Computed values

The reaction La-O-H* + Hf(NMe2)4 → La-O-Hf(NMe2)3* + HNMe2 (next cycle's ligand exchange; following O-H* + LaCp3 → O-La(C5H5)2* + CpH and then O-La(C5H5)2* + H2O → O-La(C5H5)(OH)* + CpH and then O-La(C5H5)(OH)* + H2O → O-La(OH)2* + CpH; the grafted La is bonded to two O and two OH of the surface) on α-cristobalite SiO2(101) with single silanols (one OH per surface Si) at 4.9 per nm² (lateral cell area of 1.63 nm²) was studied in r2SCAN+rVV10 (remark: this method missed its lab check on barriers; a barrierless path may exist; a lower path may exist), where its ETS − E(separated reactants) equals -1.86 eV, its energy barrier of the reverse surface reaction, from adsorbed products equals 1.15 eV and its energetic span of the reaction path, desorption included (largest rise from any state to a later one) equals 1.22 eV.